Simulation summary

Compound; Space group; Case; Method; Electron affinity (EA) [eV]
SnPtO4; I41md; (110) surface, 6.9 Å film; r²SCAN+rVV10; 6.49